Computed values

At the PBE level, Al2CoIr (space group #123) (+3.6% [001] uniaxial strain, lateral dimensions fixed) shows a net moment of 0.08 μB per atom.

At the PBE level, ClNbP (space group #187) (external pressure of 1.5 GPa) shows a calculated band gap of 0.00 eV.

According to PBE, PbZrO3 (space group Cmcm) (+2.4% uniaxial strain along [100]) has a calculated smallest direct gap of 2.232 eV.

At the PBE level, ordered Si0.5Ge0.25Sn0.25 (space group #25) ((001)-plane biaxial strain: +3%) shows a volume of 25.8 Å³ per atom.